With detailed balance with unit sticking on rev-vdW-DF2, we obtain for Ru(MeCp)2 adsorbed on Ru(0001) (remark: this method missed its lab check on binding energies) a base-10 logarithm of the desorption rate constant in s⁻¹ at 200 °C of 3.5, a base-10 logarithm of the desorption rate constant in s⁻¹ at 300 °C of 5.9 and a base-10 logarithm of the desorption rate constant in s⁻¹ at 400 °C of 7.5.

Calculations on SiH3OC(CH3)(CHC(CH3)(O)) adsorbed on Mo(110) with detailed balance with unit sticking on r2SCAN+rVV10//rev-vdW-DF2 (remark: the same calculation in rev-vdW-DF2 missed its lab check on binding energies; a lower, chelated state may have been missed; some starts fell apart, so it may be short-lived) yield a base-10 logarithm of the desorption rate constant in s⁻¹ at 200 °C of -32.5, a base-10 logarithm of the desorption rate constant in s⁻¹ at 300 °C of -23.3 and a base-10 logarithm of the desorption rate constant in s⁻¹ at 400 °C of -16.9.

With detailed balance with unit sticking on RPBE//rev-vdW-DF2, we obtain for surface-bound SiI4 on silicon-terminated Mo3Si(110) (remark: the same calculation in rev-vdW-DF2 missed its lab check on binding energies; some starts fell apart, so it may be short-lived) a base-10 logarithm of the desorption rate constant in s⁻¹ at 200 °C of 8.1, a base-10 logarithm of the desorption rate constant in s⁻¹ at 300 °C of 9.6 and a base-10 logarithm of the desorption rate constant in s⁻¹ at 400 °C of 10.7.

With detailed balance with unit sticking on rev-vdW-DF2, we obtain for surface-bound H2 on aluminum-terminated Al3Ta(110) (remark: this method missed its lab check on binding energies) a base-10 logarithm of the desorption rate constant in s⁻¹ at 200 °C of 11.6, a base-10 logarithm of the desorption rate constant in s⁻¹ at 300 °C of 11.5 and a base-10 logarithm of the desorption rate constant in s⁻¹ at 400 °C of 11.5.

Calculations on C2H4 adsorbed on Si-terminated hexagonal MoSi2(10-11) with detailed balance with unit sticking on RPBE//rev-vdW-DF2 (remark: the same calculation in rev-vdW-DF2 missed its lab check on binding energies) yield a base-10 logarithm of the desorption rate constant in s⁻¹ at 200 °C of 8.2, a base-10 logarithm of the desorption rate constant in s⁻¹ at 300 °C of 9.8 and a base-10 logarithm of the desorption rate constant in s⁻¹ at 400 °C of 10.8.

Calculations on CH3CH2CH2N(CH3)CH3 on Al-terminated θ-CuAl2(001) with detailed balance with unit sticking on rev-vdW-DF2 (remark: this method missed its lab check on binding energies) yield a base-10 logarithm of the desorption rate constant in s⁻¹ at 200 °C of 7.5, a base-10 logarithm of the desorption rate constant in s⁻¹ at 300 °C of 9.3 and a base-10 logarithm of the desorption rate constant in s⁻¹ at 400 °C of 10.5.

With detailed balance with unit sticking on RPBE//rev-vdW-DF2, we obtain for AlH3(N(CH3)3)* on Ir(111) (remark: the same calculation in rev-vdW-DF2 missed its lab check on binding energies) a base-10 logarithm of the desorption rate constant in s⁻¹ at 200 °C of -17.1, a base-10 logarithm of the desorption rate constant in s⁻¹ at 300 °C of -11.2 and a base-10 logarithm of the desorption rate constant in s⁻¹ at 400 °C of -7.0.

Calculations on NHNH on the mixed nitrogen/titanium-terminated TiN (100) surface with detailed balance with unit sticking on optB88-vdW//rev-vdW-DF2 (remark: the same calculation in rev-vdW-DF2 missed its lab check on binding energies) yield a base-10 logarithm of the desorption rate constant in s⁻¹ at 200 °C of -4.8, a base-10 logarithm of the desorption rate constant in s⁻¹ at 300 °C of -1.0 and a base-10 logarithm of the desorption rate constant in s⁻¹ at 400 °C of 1.6.

With detailed balance with unit sticking on r2SCAN+rVV10//rev-vdW-DF2, we obtain for cod adsorbed on Rh(211) (cod: 1,5-cyclooctadiene) (remark: the same calculation in rev-vdW-DF2 missed its lab check on binding energies; the slab's lower magnetic state isn't used) a base-10 logarithm of the desorption rate constant in s⁻¹ at 200 °C of -15.2, a base-10 logarithm of the desorption rate constant in s⁻¹ at 300 °C of -9.4 and a base-10 logarithm of the desorption rate constant in s⁻¹ at 400 °C of -5.3.

With detailed balance with unit sticking on optB88-vdW//rev-vdW-DF2, we obtain for CH3N(CH3)CHCH2 on a NiSi(010) surface terminated by both Ni and Si atoms (indexed with b < a < c) (remark: the same calculation in rev-vdW-DF2 missed its lab check on binding energies) a base-10 logarithm of the desorption rate constant in s⁻¹ at 200 °C of -1.5, a base-10 logarithm of the desorption rate constant in s⁻¹ at 300 °C of 2.2 and a base-10 logarithm of the desorption rate constant in s⁻¹ at 400 °C of 4.7.

With detailed balance with unit sticking on r2SCAN+rVV10//rev-vdW-DF2, we obtain for Ir(CH2CHCH2)(CO)3 on the Si-terminated IrSi(011) surface (axes b < a < c) (remark: the same calculation in rev-vdW-DF2 missed its lab check on binding energies) a base-10 logarithm of the desorption rate constant in s⁻¹ at 200 °C of -16.4, a base-10 logarithm of the desorption rate constant in s⁻¹ at 300 °C of -10.0 and a base-10 logarithm of the desorption rate constant in s⁻¹ at 400 °C of -5.5.

Calculations on the CH3CHCH2 adsorbate on Cu(111) with detailed balance with unit sticking on rev-vdW-DF2 (remark: this method missed its lab check on binding energies) yield a base-10 logarithm of the desorption rate constant in s⁻¹ at 200 °C of 12.2, a base-10 logarithm of the desorption rate constant in s⁻¹ at 300 °C of 12.8 and a base-10 logarithm of the desorption rate constant in s⁻¹ at 400 °C of 13.3.

Calculations on Si3H8 adsorbed on Si/Ti-terminated C54-TiSi2(131) (axes a < b < c) with detailed balance with unit sticking on rev-vdW-DF2 (remark: this method missed its lab check on binding energies) yield a base-10 logarithm of the desorption rate constant in s⁻¹ at 200 °C of -4.1, a base-10 logarithm of the desorption rate constant in s⁻¹ at 300 °C of 0.1 and a base-10 logarithm of the desorption rate constant in s⁻¹ at 400 °C of 3.0.

With detailed balance with unit sticking on r2SCAN+rVV10//rev-vdW-DF2, we obtain for HCl adsorbed on Al/Sc-terminated Al3Sc(111) (remark: the same calculation in rev-vdW-DF2 missed its lab check on binding energies; some starts fell apart, so it may be short-lived) a base-10 logarithm of the desorption rate constant in s⁻¹ at 200 °C of 9.7, a base-10 logarithm of the desorption rate constant in s⁻¹ at 300 °C of 10.3 and a base-10 logarithm of the desorption rate constant in s⁻¹ at 400 °C of 10.7.

Calculations on AlCl2I on the mixed aluminum/iridium-terminated IrAl (110) surface with detailed balance with unit sticking on r2SCAN+rVV10//rev-vdW-DF2 (remark: the same calculation in rev-vdW-DF2 missed its lab check on binding energies) yield a base-10 logarithm of the desorption rate constant in s⁻¹ at 200 °C of -14.4, a base-10 logarithm of the desorption rate constant in s⁻¹ at 300 °C of -9.0 and a base-10 logarithm of the desorption rate constant in s⁻¹ at 400 °C of -5.2.

Calculations on W(CH3)6* on Si-terminated t-WSi2(112) with detailed balance with unit sticking on rev-vdW-DF2 (remark: this method missed its lab check on binding energies) yield a base-10 logarithm of the desorption rate constant in s⁻¹ at 200 °C of 10.8, a base-10 logarithm of the desorption rate constant in s⁻¹ at 300 °C of 11.8 and a base-10 logarithm of the desorption rate constant in s⁻¹ at 400 °C of 12.4.